| compound | symmetry | case | functional | remark | result | observed |
|---|---|---|---|---|---|---|
| Al3As6GaIn6P4 | Pm | - | HSE06 hybrid DFT | - | formation energy per atom -0.42 eV per atom | - |
| CaHf4Zn5 | P4/mmm | - | PET-OMAD-S (machine-learned potential) | without LO-TO splitting | highest Γ-point phonon frequency 205 cm-1 | - |
| zinc-blende MgSe | F-43m | Si substituting for Mg, 3.7% Si | HSE06 hybrid DFT | - | theoretical widest gap in the density of states around EF 1.651 eV; theoretical gap between the highest occupied and lowest unoccupied levels 1.651 eV | undoped MgSe (zinc blende, F-43m): band gap = 4.05 eV (300 K) |
| BaScCuTe3 | P21/m | (010) surface, 8.5 Å film | AM05 | - | valence band maximum below the vacuum level 4.53 eV | - |
| OZr3 | P6322 | Pb substituting for Zr (Pb_Zr), substituted fraction x = 1/18 | HSE06 hybrid DFT | - | density of electronic states g(E) within roughly 0.4 eV on either side of the Fermi level 0.483 states/eV per atom | - |
| FH7O2V4 | P1 | - | HSE06 hybrid DFT | - | theoretical energy gap 1.85 eV | - |
| Fr4LiNa3Te4 | I-42m | - | HSE06 hybrid DFT | - | formation energy per atom -1.10 eV per atom | - |
| Ba6As4BiSb | P31m | - | PET-OMAD-S (machine-learned potential) | - | bulk modulus 31 GPa | - |